{"compound": "rhombohedral ordered Si0.5Ge0.5", "space_group": "R-3m, No. 166", "system": "neutral missing Ge atom (V(Ge)), 52-atom host supercell", "method": "DFT (PBE)", "average outward displacement of the defect's nearest neighbors [Å]": -0.280, "max. displacement of host atoms [Å]": 0.351}
{"compound": "trigonal Si3CGe2", "space_group": "P3m1, No. 156", "system": "neutral missing C atom (V(C)) (4-fold site), 36-atom host supercell", "method": "DFT (PBE)", "remark": "doubtful: a reported test of magnetic order or of stability may not show what is said of it", "average outward displacement of the defect's nearest neighbors [Å]": -0.202, "max. displacement of host atoms [Å]": 1.656}
{"compound": "monoclinic Sn3HfS8", "space_group": "Cm, No. 8", "system": "neutral missing S atom (V(S)) (site 1 of 8), 24-atom host supercell", "method": "r²SCAN+D3(BJ)", "average outward displacement of the defect's nearest neighbors [Å]": 0.028, "max. displacement of host atoms [Å]": 0.564}
{"compound": "hexagonal WTaSe4", "space_group": "P-6m2, No. 187", "system": "neutral missing Se atom (V(Se)) (next to 3 Ta), 24-atom host supercell", "method": "PBE+D3(BJ)", "average outward displacement of the defect's nearest neighbors [Å]": -0.109, "max. displacement of host atoms [Å]": 0.138}
{"compound": "trigonal Zn2MgO3", "space_group": "P3m1, No. 156", "system": "neutral missing O atom (V(O)) (site 6 of 6), 48-atom host supercell", "method": "DFT (PBE)", "average outward displacement of the defect's nearest neighbors [Å]": -0.088, "max. displacement of host atoms [Å]": 0.142}
{"compound": "Ge9Si", "space_group": "Cm", "system": "neutral Si-on-Ge antisite (site 2 of 9), 30-atom cell", "method": "DFT (LDA)", "average outward displacement of the defect's nearest neighbors [Å]": -0.037, "max. displacement of host atoms [Å]": 0.039}
{"compound": "orthorhombic ordered Sn0.25Si0.75", "space_group": "Cmcm, No. 63", "system": "neutral missing Si atom (V(Si)) (next to 2 Si and 2 Sn), 32-atom host supercell", "method": "DFT (r2SCAN)", "average outward displacement of the defect's nearest neighbors [Å]": -0.160, "max. displacement of host atoms [Å]": 0.425}
{"compound": "CdZnO2", "space_group": "P3m1", "system": "neutral Cd-on-Zn antisite (site 2 of 3), 36-atom cell", "method": "DFT (PBEsol)", "average outward displacement of the defect's nearest neighbors [Å]": 0.186, "max. displacement of host atoms [Å]": 0.224}
{"compound": "rhombohedral Al7P4As3", "space_group": "R3m, No. 160", "system": "neutral missing P atom (V(P)) (site 2 of 4), 42-atom host supercell", "method": "DFT (PBE)", "average outward displacement of the defect's nearest neighbors [Å]": -0.210, "max. displacement of host atoms [Å]": 0.491}
{"compound": "Hf3ZrN4", "space_group": "P4/mmm", "system": "neutral Zr-on-Hf antisite (site 2 of 2), 32-atom cell", "method": "DFT (r2SCAN)", "average outward displacement of the defect's nearest neighbors [Å]": 0.042, "max. displacement of host atoms [Å]": 0.044}
{"compound": "Y2Sc3N5", "space_group": "C2/m", "system": "neutral Sc vacancy (site 2 of 2), 30-atom cell", "method": "DFT (PBE)", "average outward displacement of the defect's nearest neighbors [Å]": 0.207, "max. displacement of host atoms [Å]": 0.256}
{"compound": "monoclinic NbTaLu2O8", "space_group": "P2, No. 3", "system": "neutral antisite Nb on the Lu sublattice (Nb(Lu)) (site 2 of 2), 24-atom host supercell", "method": "DFT (PBEsol)", "average outward displacement of the defect's nearest neighbors [Å]": -0.066, "max. displacement of host atoms [Å]": 0.118}